crystal  symmetry  system  theory  work function [eV]
antiperovskite Tb₃InN(111)  -  terminated by N over Tb₃In  r2SCAN meta-GGA  4.16
niobium trisulphide-HP (101) surface  #11  terminated by S over a half layer of S and NbS  r2SCAN+rVV10  5.75
Ba4YPt3O12  C2/m  (100) surface, ending in Ba over O  r2SCAN meta-GGA  3.43
orthorhombic MnSiON (001) surface  #29  terminated by O over MnN  r2SCAN meta-GGA  4.05
beta-cadmium diphosphide (101) surface  #96  terminated by CdP over P  r2SCAN meta-GGA  4.95
C14 Laves phase TiFe2  P63/mmc  (0001) surface, ending in Fe over Ti  r2SCAN meta-GGA  3.66
B20 GaPt (110) surface  -  terminated by Ga over GaPt  r2SCAN meta-GGA  4.80
tetragonal CaZn<sub>2</sub>Al<sub>2</sub> intermetallic  #139  (112) surface plane, terminated by Zn over CaAl<sub>2</sub>  r2SCAN meta-GGA  3.86
orthorhombic YCo<sub>2</sub>Al<sub>10</sub> intermetallic  #63  (111) surface plane, terminated by YAl over Al  r2SCAN meta-GGA  3.75
orthorhombic CaYAu<sub>2</sub>Ga<sub>4</sub> intermetallic  #38  (001) surface plane, terminated by Au over 2 Ga and Y  r2SCAN meta-GGA  4.39
Sc6Sb5Se  C2/m  (10-1) surface, ending in Sc6Sb5Se over Sc6Sb5Se  r2SCAN meta-GGA  3.96
BaV8O16  P-1  (001) surface, ending in 2 O over 2 V  r2SCAN meta-GGA  4.63